First-principles data

(11-20)-oriented GaAlNP surface in P3m1, #156, 3.5 Å thick layer; HSE06; electron affinity 2.86 eV
(010)-oriented orthorhombic nickel germanide surface, 5.1 Å thick layer; LDA; mean distance to the nearest neighbour 2.287 Å; distance between the film's outermost nuclei 3.334 Å; shortest distance between two atoms 2.285 Å
(010)-oriented beta-TaNO surface in P21/c, #14, 5.0 Å thick layer; PBEsol; mean distance to the nearest neighbour 1.925 Å; distance between the film's outermost nuclei 3.936 Å; shortest distance between two atoms 1.877 Å
hcp Pd in P63/mmc, (0001) surface, 9.3 Å film; PBE; surface energy 1.24 J/m²; vs experiment: Pd (fcc, Fm-3m): mean surface energy 2.1 J/m²
(100)-oriented HfNF surface in Pmn21, #31, 8.3 Å thick layer; HSEsol; electron affinity 2.09 eV
Sn4PbS3Te2 in R3m; HSE06; computed band gap 0.22 eV
Ni2MnGa in I4/mmm, #139; LDA; magnetic moment 1.02 μB per atom; vs experiment: Ni2MnGa (Fm-3m): saturation moment per atom 1 μB (bulk samples)
AlTaCSi in R3m, neutral Ta vacancy, 28-atom cell, from the pure elements; PBEsol; formation energy 3.71 eV
YGa2 in P6/mmm, #191, aluminum-on-gallium substitution, site fraction 1/16; PBEsol; substitution energy 0.37 eV
Sr4Hf3ZrO12 in P4/m, #83; PBEsol; volume 13.5 Å³ per atom
Ba3HfPb2O9 in P4/mmm, neutral Hf-on-Ba antisite (site 2 of 2), 30-atom cell; PBE; density of states within about 0.4 eV of the Fermi level 0.110 states/eV per atom
Ga3AlP2As2 in R3m, neutral Ga-on-Al antisite, 32-atom cell; HSE06@PBE; computed widest gap near the Fermi level 1.692 eV; computed gap between filled and empty levels 1.692 eV
Hf3ZrO8 in Pmm2, #25, neutral oxygen vacancy (site 1 of 6), 24-atom cell, chemical potentials of the pure elements; MACE-MPA-0 (machine-learned potential); formation energy 5.89 eV
orthorhombic nickel monosilicide in Pnma, #62, antimony-on-silicon substitution, site fraction 1/16; PBEsol; substitution energy 1.63 eV
(110)-oriented SnGe surface in F-43m, #216, 10.8-Å-thick slab passivated with hydrogen; PBE; electron affinity 4.22 eV
NbSn3S8, atomically thin sheet; PET-MAD-S 1.6 (machine-learned potential); mean in-plane Young's modulus of the sheet 60.59 N/m
(010)-oriented CdSbS2Br surface in C2/m, #12, 7.8 Å thick layer; PBE; electron affinity 4.21 eV
sodium tetrathiostannate (Na4SnS4) in P-421c, #114, (001) surface, 3.5 Å thick layer; PBE; ionization energy 5.62 eV
reidite (zirconium silicate) in I41/a, #88, (001) surface, 13.1 Å thick layer; PBE (remark: doubtful: it includes the strain energy of another functional's geometry); surface energy 0.85 J/m²
RbW2O6 in Fm-3m, #225, neutral tungsten self-interstitial, 36-atom cell, chemical potentials of the pure elements; PBEsol (remark: doubtful); formation energy 6.79 eV
TaNbN2 in P321, #150; PBEsol; energy of mixing from TaN and NbN in the P-62m structure -2.367 meV/atom
TiAl2, (010) slab, thickness ≈ 12 Å, Co substituted for the outermost Al; PBE; magnetic moment 0.04 μB per atom
(100)-oriented IrCuAl4 surface in I422, #97, 6.1 Å thick layer; PET-OMat-S (machine-learned potential); surface energy 1.41 J/m²
diamond-cubic Ge in Fd-3m, (111) surface, 19.7 Å film, hydrogen-capped; PBE+rVV10L (remark: doubtful: it includes the strain energy of another functional's geometry); surface energy relative to the bulk and H2 molecules 0.409 J/m²